Calculated properties

a single Mn adatom at an A step (with a square microfacet) of Os(0001) by RPBE (remark: the same calculation in r2SCAN+rVV10 missed its lab check on metal adatoms) -> adsorption energy at the step foot, relative to the free atom (negative = bound) -4.102 eV
single Mg adatom at a triangular-microfacet step edge (B step) on the (111) face of Al by RPBE (remark: the same calculation in r2SCAN+rVV10 missed its lab check on metal adatoms) -> adsorption energy at the step foot, relative to the free atom (negative = bound) -1.251 eV
isolated Ti adatom at a close-packed step edge of Ta(110) by RPBE (remark: the same calculation in r2SCAN+rVV10 missed its lab check on metal adatoms; functionals disagree on its spin) -> adsorption energy at the step foot, relative to the free atom (negative = bound) -5.146 eV
single Au adatom at a close-packed step of fcc Co(100) by r2SCAN+rVV10 (remark: this method missed its lab check on metal adatoms) -> adsorption energy at the step foot, relative to the free atom (negative = bound) -4.195 eV
single Rh adatom at a triangular-microfacet step edge (B step) on the (111) face of Ir by r2SCAN+rVV10 (remark: this method missed its lab check on metal adatoms; the program warned about an electronic state) -> adsorption energy at the step foot, relative to the free atom (negative = bound) -5.574 eV
a single Cr adatom at a close-packed step of W(110) by RPBE (remark: the same calculation in r2SCAN+rVV10 missed its lab check on metal adatoms; functionals disagree on its spin) -> adsorption energy at the step foot, relative to the free atom (negative = bound) -3.350 eV
single Pt adatom at a triangular-microfacet step edge (B step) on the (0001) face of Hf by r2SCAN+rVV10 (remark: this method missed its lab check on metal adatoms; the slab's magnetism may be an artefact) -> adsorption energy at the step foot, relative to the free atom (negative = bound) -8.297 eV
single adatom of Sn at a step of type A (square microfacet) on Ru(0001) by RPBE (remark: the same calculation in r2SCAN+rVV10 missed its lab check on metal adatoms) -> adsorption energy at the step foot, relative to the free atom (negative = bound) -4.766 eV
isolated Ta adatom at a close-packed step edge of Nb(110) by r2SCAN+rVV10 (remark: this method missed its lab check on metal adatoms; the slab's magnetism may be an artefact) -> adsorption energy at the step foot, relative to the free atom (negative = bound) -7.476 eV